Simulation summary

Task: estimate the HSE06 result for N on O's site in amorphous InGaZnO4 of low density (5.24 g/cm³) (at an O site originally bonded to Ga at 1.83 Å, Zn at 1.98 Å, In at 2.05 Å, Fermi level at the conduction band minimum, against ½N2 and ½O2) (remark: a learned potential made the glass; not checked against measurements, and a related check on crystals missed; a single hole may be bound too weakly; one site in one model).
Answer: formation energy (charge 0) 4.60 eV

Q: What does RPBE//r²SCAN+rVV10 give for the etch step (*O)2SiF2 + H2O(g) → (*O)SiF2(OH) + *OH (H2O breaking the Si-O back bond; once the site has reacted with 1 HF) on OH-covered amorphous SiO2 (4.1 nm⁻²) (at a site where one Si atom starts bonded to F at 1.57, F at 1.57, O at 1.61, O at 1.61 Å, 1.45 nm² cell) (remark: not checked against measurements; one patch of a glass that a learned potential made; one site of one small amorphous model; the surface is metastable, as it has a lower form)?
A: The adsorption energy before reaction (negative if bound) is -0.40 eV, the reaction energy (from the separated reactants to the product) is -0.13 eV and the reaction energy (from the separated reactants to the product, at the best site found) is -0.48 eV.